Calculated properties

PtAu7 [Fm-3m, #225] by PBE -> density 18.55 g/cm³, mean distance to the nearest neighbour 2.920 Å, lattice constant a 8.260 Å, mean distance from the Pt site to its 12 nearest neighbours 2.920 Å
AgAu4Al [P-6m2, #187] by revTPSS -> density of states within about 0.2 eV of the Fermi level 0.281 states/eV per atom
NiMnSb [I-4m2] by PBEsol (remark: not the ground state) -> density of states within about 0.4 eV of the Fermi level 0.564 states/eV per atom, largest spin moment on one atom 3.576 μB [experimental value: NiMnSb (half-Heusler, F-43m): ordered moment 3.85 μB (for Mn, spin moment only, XMCD sum rules)]
ReO3-type tungstic oxide by GW (G0W0 from PBE) -> computed smallest direct gap 2.000 eV [experimental value: WO3 (P21/c): smallest direct gap 3.5 eV (direct optical gap, photoelectrochemical)]
defect chalcopyrite zinc indium telluride, (001)-plane biaxial strain: +1% by revPBE -> computed band gap 1.10 eV [experimental value: unstrained ZnIn2Te4 (I-4): band gap 1.4 eV (indirect, photoconductivity)]
ordered HfNI0.5Br0.5, free-standing 2D crystal by PBE (remark: doubtful) -> ionization potential 5.42 eV
KNi2Se2 [I4/mmm, #139] by LAK -> density of states within about 0.2 eV of the Fermi level 1.053 states/eV per atom
Y2PCl3 [P4/mmm, #123], (100)-plane biaxial strain: -4.5% by PBEsol -> computed band gap 0.00 eV
ordered In0.5Al0.5As0.5Sb0.5 [P3m1, #156], (10-10) in-plane biaxial strain of +1.5%, no out-of-plane cell relaxation by SevenNet-0 (machine-learned potential) (remark: without LO-TO splitting) -> top optical phonon 287 cm⁻¹
SnSiO4 [P21], +3.6% uniaxial strain along [100] by HSE06@PBE -> computed band gap 4.23 eV
ordered Sc0.75Ga0.125Al0.125N [P3m1, #156] by PBEsol -> volume 12.5 Å³ per atom
SnO (stannous oxide) [Pmn2_1, #31] by HSE03 -> computed smallest direct gap 2.602 eV [experimental value: SnO (P4/nmm): smallest direct gap 2.5 eV]
ordered AlAs0.5Sb0.5 [R3m, #160] by PBE+D3(BJ) -> elastic constant C13 31.06 GPa, elastic constant C33 122.9 GPa, elastic constant C44 30.78 GPa
InAl2As3 [P3m1, #156], uniaxial [0001] strain of +2.4%, laterally clamped by PBEsol -> lowest optical phonon at the zone centre (negative if imaginary) 48.93 cm⁻¹
SrGa2Se4 [Cccm], +2.4% biaxial strain in the (010) plane by LDA -> computed band gap 1.85 eV
Na2PtI6 [Fm-3m, #225] by PBE -> energy of formation -0.68 eV per atom
fcc Sb [Fm-3m] by PBE -> density of states within about 0.2 eV of the Fermi level 0.717 states/eV per atom, mean Fermi velocity 13.45 10⁵ m/s
TiW2B6 [R-3m] by PBEsol -> volume 8.6 Å³ per atom
W3MoO12 [Pmm2], -1.6% biaxial strain in the (001) plane by PBEsol -> computed band gap 0.33 eV
thortveitite-type cadmium diarsenate by r2SCAN -> hole mass (harmonic mean over directions) 1.587 m_e
HfNb2CN2 [Imm2], -2.4% uniaxial strain along [010] by PET-MAD-S 1.6 (machine-learned potential) -> energy relative to the unstrained cell 12.47 meV/atom, uniaxial stress, positive in tension -15.20 GPa
MgZn2S2Se [P3m1, #156] by PBEsol -> density 3.858 g/cm³, mean distance to the nearest neighbour 2.355 Å, lattice constant a 3.920 Å, lattice constant c 9.642 Å, mean distance from the Zn site to its 4 nearest neighbours 2.379 Å
PtNiGeSi [Pm, #6] by r2SCAN -> computed band gap 0.00 eV
ordered W0.5Mo0.5N [Pmm2, #25], [100] axis strained uniaxially by +1% by r2SCAN -> longest distance from N to its first shell of neighbours 2.228 Å, mean transverse strain -0.228 %